K2NiSnSe4 (I4/mcm) by r²SCAN -> elastic shear modulus 13 GPa, Young's modulus E 34 GPa
Sc₂BrF₅ (P4/mmm, No. 123) by r²SCAN -> net spin moment 0.00 μB/atom
NbZrSrBaO₆ (F-43m, No. 216) by r²SCAN -> net spin moment 0.00 μB/atom
ZnBeAsI (Pna2₁, No. 33) by r²SCAN+rVV10 -> volume 24.0 Å³/atom
K3LiMgAlSbAs2 (Ibam) by r²SCAN+rVV10 -> net spin moment 0.00 μB/atom
NiBaO₃ (R-3m, No. 166), neutral O monovacancy, μ_O at the O-rich limit by r²SCAN -> formation energy E_f 0.89 eV
SrNd2Co2Si3O12 (I41/acd) by r²SCAN+U (remark: 4f moments left out; the magnetic order is undecided) -> net spin moment 0.00 μB/atom
Au₂Li₇ (P-3m1, No. 164) by r²SCAN -> density 5.23 g/cm^3, E_hull (compound itself excluded from the hull) 10 meV/atom, E_coh 2.33 eV/atom, D(EF) 0.35 per eV per atom
Hf4TaC4N (I4/m), (001) surface by r²SCAN (remark: on (001), nearest to C and Hf) -> energy of dissociatively adsorbed CH₄ with adjacent fragments, using the r²SCAN functional 0.67 eV
Sr3Au2Zn3 (Cmcm) by r²SCAN+rVV10 -> volume 26.1 Å³/atom
MoW₂V₂O₁₄ (P1, No. 1) by r²SCAN+D4 -> density 5.05 g/cm^3, E_hull (compound itself excluded from the hull) 53 meV/atom
InSiO2(AsO4) (C2) by r²SCAN -> formation enthalpy -2.02 eV/atom